Calculations on ZnCoS2 (P-4m2, #115) (temperature: 300, mass of: Co, mass: 9.0) with Boltzmann equation in r2SCAN+rVV10, with Co's mass set to 9 (remark: without scattering by spins) yield a κl,b (300 K, BTE, r2SCAN, mass substitution on one element) of 32.12 W/mK and a c-axis lattice thermal conductivity at 300 K from the Boltzmann transport equation in r2SCAN with the atomic mass of one element altered of 21.93 W/mK.
With Boltzmann equation in r2SCAN, with O's mass set to 79, we obtain for vanadium monoxide (P63/mmc, #194) (temperature: 300, mass of: O, mass: 79.0) (remark: without scattering by spins) a κl,b (300 K, BTE, r2SCAN, mass substitution on one element) of 31.70 W/mK and a c-axis lattice thermal conductivity at 300 K from the Boltzmann transport equation in r2SCAN with the atomic mass of one element altered of 46.87 W/mK.
With Boltzmann equation in r2SCAN, with Pt's mass set to 47.9, we obtain for BiMnPtO5 (Pbam, #55) (temperature: 300, mass of: Pt, mass: 47.9) (remark: without scattering by spins) a κl,b (300 K, BTE, r2SCAN, mass substitution on one element) of 3.86 W/mK and a c-axis lattice thermal conductivity at 300 K from the Boltzmann transport equation in r2SCAN with the atomic mass of one element altered of 4.50 W/mK.
Calculations on Mg6HfV2O10 (P21/m) (temperature: 300, mass of: Hf, mass: 48.6) with Boltzmann equation in r2SCAN, with Hf's mass set to 48.6 (remark: without scattering by spins) yield a κl,b (300 K, BTE, r2SCAN, mass substitution on one element) of 16.22 W/mK and a c-axis lattice thermal conductivity at 300 K from the Boltzmann transport equation in r2SCAN with the atomic mass of one element altered of 4.71 W/mK.
Calculations on TiTaRu4AlSi (P4/mmm, #123) (temperature: 300, mass of: Ta, mass: 145.0) with Boltzmann equation in r2SCAN, with Ta's mass set to 145 (remark: without scattering by electrons) yield a κl,b (300 K, BTE, r2SCAN, mass substitution on one element) of 18.29 W/mK and a c-axis lattice thermal conductivity at 300 K from the Boltzmann transport equation in r2SCAN with the atomic mass of one element altered of 17.97 W/mK.
Calculations on Mg3VS4 (Pm-3m) (temperature: 300, mass of: V, mass: 24.3) with Boltzmann equation in r2SCAN+rVV10, with V's mass set to 24.3 (remark: without scattering by spins) yield a κl,b (300 K, BTE, r2SCAN, mass substitution on one element) of 24.58 W/mK and a c-axis lattice thermal conductivity at 300 K from the Boltzmann transport equation in r2SCAN with the atomic mass of one element altered of 24.58 W/mK.
Calculations on LuBeCrO4 (Pnma) (temperature: 300, mass of: Lu, mass: 52.0) with Boltzmann equation in r2SCAN, with Lu's mass set to 52 (remark: without scattering by spins) yield a κl,b (300 K, BTE, r2SCAN, mass substitution on one element) of 16.30 W/mK and a c-axis lattice thermal conductivity at 300 K from the Boltzmann transport equation in r2SCAN with the atomic mass of one element altered of 25.89 W/mK.